Computed values

| Crystal | Space group | Case | Functional | Result |
|---|---|---|---|---|
| Cu2C3S3 | P-1 | (100) surface, ending in Cu over S and, on the other side, ending in S over Cu | r²SCAN | mean surface energy 0.30 J/m²; mean tensile surface stress averaged over directions 0.3 N/m |
| La3GaO | Pm-3m | (100) surface, ending in LaGa over La2O | r2SCAN+rVV10 | work function 2.42 eV |
| chalcopyrite silver selenogallate | - | selenium-on-gallium antisite defect | r2SCAN with HSE06 band edges | transition level above valence band (+1/0) 0.49 eV; transition level below conduction band (+1/0) 0.90 eV; transition level above valence band (0/-1) 0.80 eV; transition level below conduction band (0/-1) 0.60 eV |
| Sr₃Si₀.₈₇₅Ge₀.₁₂₅O | No. 62 | disordered solid solution | r2SCAN+rVV10 | mixing energy 0.0 meV/atom; interaction parameter 0.000 eV per shared site; density 4.09 g/cm³; volume above Vegard's law 0.0 % |